Within transition-state theory on ωB97M-V//r2SCAN+rVV10, the reaction O-H* + HfCl4 → O-HfCl3* + HCl at a full inhibitor layer of ethanol (bound by EtOH + OH* → C2H5O* + H2O; 5.9 per nm²) on OH-terminated amorphous HfO2 (6.7 OH nm⁻²) (1.19 nm² cell, gas at 10 Pa) (remark: not checked against measurements; one patch of a glass that a learned potential made; with estimated vibrations) is found to have a log₁₀ of the net reaction rate per surface site (s⁻¹) at 150 °C, side reactions ignored of -7.8, a log₁₀ of the net reaction rate per surface site (s⁻¹) at 250 °C, side reactions ignored of -6.6 and a log₁₀ of the net reaction rate per surface site (s⁻¹) at 350 °C, side reactions ignored of -5.7.

Within ωB97M-V/SMD//B3LYP-D4, aqueous Si–O scission in a Si(OSiH3)F2-OSiH3 cluster used to model SiO2 (H2O as the attacking species, ethylenediamine as the promoter) (3 further explicit waters, etchant at 1 mol/L, associative path) (remark: this method missed its lab check; the change with temperature is unreliable) is found to have an activation free energy at 80 °C (largest rise from the reactants or any earlier minimum) of 52.1 kJ/mol and a log10 of the per-bond transition state theory rate in s⁻¹ at 80 °C in 1 M etchant of 5.2.

Within HSE06 on r2SCAN geometries, an O atom (bonded to 3 In and 1 Ga; 2.44 Å from the defect) at an O vacancy (charge 0; the missing O was bonded to 3 In and 1 Ga; nearest metals In at 1.7 Å, In at 2.0 Å, Ga at 2.2 Å, In at 2.7 Å and Ga at 3.3 Å) in amorphous In-Ga mixed oxide with a molar In-to-Ga ratio of 2:1 (remark: such values missed their lab check; a learned potential made the glass; includes a lasting rearrangement of the glass) is found to have a nuclear quadrupole coupling constant C_Q of ¹⁷O of -3.26 MHz.

Within HSE, a substitutional O atom paired with a substitutional As atom in diamond (C) (in its lowest form at each charge) (remark: the pair may not be bound) is found to have a V_rel (q = +2, EF = VBM) of 13.1 Å3, a trace of the relaxation volume tensor for q = +2, EF at the CBM of 14.8 Å3, a lowest (most negative or least positive) strain derivative of the formation energy among defect orientations, (001) biaxial tension, charge state +2, Fermi level at the valence band maximum of -730 meV/%, a maximum dE_f/dε over defect orientations for biaxial tensile strain in the (001) plane, q = +2, EF at the VBM of -574 meV/%, a strain derivative of the defect formation energy for uniaxial stress along [110] (tensile strain positive), charge state +2, EF at the VBM, minimum over defect orientations of -463 meV/% and a strain coefficient of the formation energy (tension positive) for uniaxial loading along [110] with free lateral relaxation, most positive over orientations, charge +2, Fermi level at EV of -260 meV/%.

the gas-phase dissociative electron attachment e⁻ + CoCl2(OMe2) → CoCl2⁻ + Me2O was studied in PBE0-D3(BJ)//ωB97X-D3(BJ) (remark: not checked against measurements), where its thermodynamic threshold (T = 0 K) equals -1.57 eV.

a-InGaZnO (In:Ga:Zn = 2:3:1) with one O atom replaced by N (at an O site originally bonded to Ga at 1.81 Å, Ga at 1.87 Å, In at 2.25 Å) was studied in HSE (remark: a learned potential made the glass; not checked against measurements, and a related check on crystals missed; the RPA puts such levels lower in energy; one site in one model), where its transition level (1−/1+) below Ec equals 1.17 eV.

Within scalar-relativistic CCSD(T), an isolated pair of neutral Ne and I atoms (lowest electronic state found, relative to the separate atoms) (remark: not checked against measurements) is found to have a V(r = 1.8 Å) of 4.412 eV, a V(r = 2 Å) of 2.253 eV, a V(r = 2.2 Å) of 1.130 eV, a V(r = 2.4 Å) of 0.552 eV, a V(r = 2.6 Å) of 0.260 eV and a V(r = 2.8 Å) of 0.115 eV.

the gas-phase DEA reaction e⁻ + N2H2 → NH⁻ + NH (parent molecule: diazene) was studied in r2SCAN-D4//ωB97X-D3(BJ) (remark: not checked against measurements), where its thermodynamic threshold (T = 0 K) equals 4.61 eV.

a-InGaZnO (In:Ga:Zn = 3:1:1) with one O atom replaced by N (at an O site originally bonded to In at 2.12 Å, In at 2.24 Å, In at 2.34 Å, In at 2.37 Å) was studied in HISS (remark: a learned potential made the glass; not checked against measurements, and a related check on crystals missed; one site in one model), where its reaction energy ΔE for V_O (charge 0) + ½N2 → filled site (charge -1) with EF at the conduction band minimum (negative if favourable) equals 0.22 eV and its reaction energy ΔE for V_O (charge +2) + ½N2 → filled site (charge -1) with EF at the conduction band minimum (negative if favourable) equals 0.82 eV.

Within rev-vdW-DF2, atomic F adsorbed on Si-terminated tetragonal MoSi2(112) precovered with 12.1 F per nm² (1.24 nm² cell) (remark: the surface itself rearranges; the layer rearranges into a higher form than its reference, and a lower one may exist; may include a further rebuilding of the surface) is found to have an adsorbate net charge from Bader charge analysis of -0.83 e, a change in work function due to adsorption of 0.16 eV and a highest harmonic vibrational frequency of the adsorbate of 657 cm^-1.

A N vacancy defect paired with a Si-on-N antisite in β-Si3N4 (on the N site with 3 Si neighbours at a mean 1.73 Å and the N site with 3 Si neighbours at a mean 1.74 Å, net spin 0 μB at charge +2 and 1 μB at charge +1, in a metastable form at charge +1) was studied in DD-r2SCAN, where its ΔQ (+2/+1) equals 2.07 amu^½ Å and its maximum displacement of any atom between the q = +2 and q = +1 geometries equals 0.23 Å.

Within GGA-PBEsol, Bi-doped polar orthorhombic HfO2 (Pca2₁) with Bi on 12.5% of cation sites and charge-compensating vacancies on 3.12% of O sites (stress-free, one quasi-random Hf28Bi4O62 cell, lowest unconstrained path found for polarization reversal in 32 formula units) (remark: not checked against measurements) is found to have an activation barrier for ferroelectric switching of 27.2 meV per formula unit.